Sn3La4 (No. 148) (in the unit cell of La4Zn3) was studied in HSE06, where its density of states within about 0.4 eV of the Fermi level equals 0.515 states/eV per atom.

SnAg5Ca5Li (No. 44) was studied in HISS, where its density of states within about 0.4 eV of the Fermi level equals 0.421 states/eV per atom.

W3VO8 (No. 71) was studied in r²SCAN, where its density of states within about 0.4 eV of the Fermi level equals 0.315 states/eV per atom, its spin polarisation near the Fermi level equals -21.72 % and its largest spin moment on one atom equals 1.784 μB.

Within LDA, YCd2SrTe4 (No. 10) (remark: doubtful: the average over energy may be far from the value at the Fermi level itself, and can even change the other way) is found to have a density of states within about 0.4 eV of the Fermi level of 0.370 states/eV per atom.

GaAlMg5Ca (No. 15) was studied in LDA, where its density of states within about 0.4 eV of the Fermi level equals 0.365 states/eV per atom.

Sc2HfLa6 (No. 12) (C2/m ordering, 67% unlike pairs) was studied in AM05, where its density of states within about 0.4 eV of the Fermi level equals 1.429 states/eV per atom.

Nb6C5N (P-31m) (-1.5% biaxial strain in the (0001) plane) was studied in rSCAN, where its density of states within about 0.4 eV of the Fermi level equals 0.419 states/eV per atom.

Within PBEsol, Mn3CoFe2 (No. 10) ((010)-plane biaxial strain: -1.5%, cell clamped out of plane) is found to have a density of states within about 0.4 eV of the Fermi level of 1.254 states/eV per atom, a largest spin moment on one atom of 1.041 μB, an energy relative to the unstrained cell of 10.35 meV/atom and a mean in-plane stress, positive in tension of -11.32 GPa.

FeVAs2 (No. 26) (90° spiral spin structure) was studied in LDA, where its density of states within about 0.4 eV of the Fermi level equals 0.937 states/eV per atom, its largest spin moment on one atom equals 0.818 μB and its energy relative to the parallel start equals 20.97 meV per Fe atom.

Within r²SCAN, Pd7Pt5 (No. 8) is found to have a density of states within about 0.4 eV of the Fermi level of 1.544 states/eV per atom.

Within MS1, Hg3Zn3Se5Te (No. 12) is found to have a density of states within about 0.4 eV of the Fermi level of 0.281 states/eV per atom.

ordered NbWS3.5Se0.5 (No. 156) ([1-100], [0001] shear strain component = +3.6%) was studied in r2SCAN+D3(BJ), where its density of states within about 0.4 eV of the Fermi level equals 0.359 states/eV per atom, its energy relative to the unstrained cell equals 0.875 meV/atom and its shear stress equals 0.372 GPa.

Zn6Au2AgTa3 (No. 65) was studied in optB86b-vdW, where its density of states within about 0.4 eV of the Fermi level equals 0.377 states/eV per atom.

Sc3As2Se (P63/mmc) (-3% uniaxial strain along [0001]) was studied in mBEEF, where its density of states within about 0.4 eV of the Fermi level equals 0.301 states/eV per atom.

Pb5Ge4Si7 (No. 6) was studied in N12, where its density of states within about 0.4 eV of the Fermi level equals 0.229 states/eV per atom.

Within rVV10, Mo2Zr2S5Te3 (P3m1) (on the lattice of Mo2W2S5Te3) is found to have a density of states within about 0.4 eV of the Fermi level of 0.419 states/eV per atom, a spin polarisation near the Fermi level of 9.27 % and a largest spin moment on one atom of 0.185 μB.

Within r²SCAN, FeCs2F6 (No. 164) (FM state) is found to have a density of states within about 0.4 eV of the Fermi level of 0.310 states/eV per atom, a spin polarisation near the Fermi level of 100 % and a largest spin moment on one atom of 3.508 μB.

V8CrW3 (C2/m) was studied in r²SCAN, where its density of states within about 0.4 eV of the Fermi level equals 1.124 states/eV per atom.

Nb16TiTa (No. 12) was studied in mBEEF, where its density of states within about 0.4 eV of the Fermi level equals 1.431 states/eV per atom.

Within rev-vdW-DF2, Ti4TaS7Se3 (No. 156) (in the unit cell of TaSn4S7Se3) is found to have a density of states within about 0.4 eV of the Fermi level of 0.605 states/eV per atom.

Within HSE06, Li9Zn2 (C2/m) is found to have a density of states within about 0.4 eV of the Fermi level of 0.345 states/eV per atom.

D022 Pt3V (No. 139) (FM state) was studied in r²SCAN, where its density of states within about 0.4 eV of the Fermi level equals 0.830 states/eV per atom, its spin polarisation near the Fermi level equals 35.76 % and its largest spin moment on one atom equals 1.223 μB. Experiment gives Pt3V (phase not stated) an ordered moment of 1 μB (for V, 1.7 K, atomically ordered).

Within r2SCAN+rVV10, GeSi3C3Sn (No. 156) (under uniaxial strain of -2% in the [0001] direction) is found to have a density of states within about 0.4 eV of the Fermi level of 0.103 states/eV per atom.

Cu2CaO3 (No. 59) (-1% (001) biaxial strain) was studied in r2SCAN+D3(BJ)-ATM, where its density of states within about 0.4 eV of the Fermi level equals 0.272 states/eV per atom, its energy relative to the unstrained cell equals 1.455 meV/atom and its mean in-plane stress, positive in tension equals -2.023 GPa.

Within GFN1-xTB (tight binding), W3TaS2Se6 (No. 187) is found to have a density of states within about 0.4 eV of the Fermi level of 0.263 states/eV per atom.

Within PBEsol, Mn8VW3 (No. 156) ((0001)-plane biaxial strain: +2.4%, cell clamped out of plane) is found to have a density of states within about 0.4 eV of the Fermi level of 1.427 states/eV per atom, an energy relative to the unstrained cell of 28.52 meV/atom and a mean in-plane stress, positive in tension of 15.31 GPa.

Within HSEsol, Zn2Ag3Cu3Ba8 (No. 1) is found to have a density of states within about 0.4 eV of the Fermi level of 0.636 states/eV per atom.

SnCd2Sr3Ge (No. 12) was studied in r²SCAN, where its density of states within about 0.4 eV of the Fermi level equals 0.475 states/eV per atom and its energy relative to the Imm2 order equals -3.281 meV/atom.

GaSb (Pa-3) (-1.6% biaxial strain in the (111) plane) was studied in r²SCAN, where its density of states within about 0.4 eV of the Fermi level equals 0.143 states/eV per atom, its energy relative to the unstrained cell equals 5.234 meV/atom and its mean in-plane stress, positive in tension equals -1.944 GPa.

Bi4Pt3La3 (No. 220) ((001)-plane biaxial strain: +2%, cell clamped out of plane) was studied in PBEsol, where its density of states within about 0.4 eV of the Fermi level equals 0.807 states/eV per atom, its energy relative to the unstrained cell equals 11.18 meV/atom and its mean in-plane stress, positive in tension equals 3.339 GPa.

Within LDA, PtFeO4 (No. 44) is found to have a density of states within about 0.4 eV of the Fermi level of 0.522 states/eV per atom and a largest spin moment on one atom of 1.330 μB.

Within WC, Ir6LiAl5 (Cmmm) (+1.5% uniaxial strain along [001]) is found to have a density of states within about 0.4 eV of the Fermi level of 0.206 states/eV per atom.